Simulation summary

We ran r2SCAN on a Ga atom (with a share of the trapped electrons; neighbours O at 1.84, 1.88 and 1.89 Å; nearest metal Zn at 2.56 Å; 1.67 Å from the defect) at an O vacancy holding one H (charge -1; as H on metal; the missing O was bonded to 1 Ga and 2 Zn; nearest metals Zn at 1.3 Å, Zn at 1.6 Å, Ga at 1.7 Å, In at 3.1 Å and Zn at 3.5 Å) in amorphous InGaZnO4 of low density (5.24 g/cm³) (remark: not checked against measurements; a learned potential made the glass; metals trap two of the electrons, and in HSE06 such forms are almost never as stable as charge +1; without the cell's charged background, about 0.2 eV higher per unit of positive charge; with the core hole its sign may differ) and found that its initial-state Ga 1s binding energy relative to the average for gallium in the defect-free film is -0.28 eV and its initial-state chemical shift of the Ga 1s XPS binding energy from the same atom's defect-free value is 0.46 eV.